We ran RPBE//r²SCAN+rVV10 on the reaction Hf(NH2)3* + F* → Hf vacancy + HfF(NH2)3(g) at a top Hf atom (originally bonded to already come out onto the surface, 6.3 Å from its site, and has 6 F) on fluorinated (-111) surface of monoclinic HfO2 with 18.3 F atoms per nm² (restructured surface, 1.31 nm² supercell) (remark: not checked against measurements; the surface has many rebuilt forms, and lower ones may exist; the surface is metastable, as it has a lower form) and found that its desorption energy of the etch product is 0.90 eV.
We ran DFT-PBEsol on Ru_W at the (112)[1-10] symmetric tilt grain boundary in C11b WSi2 (area per solute atom of 0.82 nm²) (remark: not checked against measurements) and found that its Rice-Wang change in the work of separation per solute atom (negative if embrittling) (solute at its most stable site on either fracture surface) is -1.07 eV.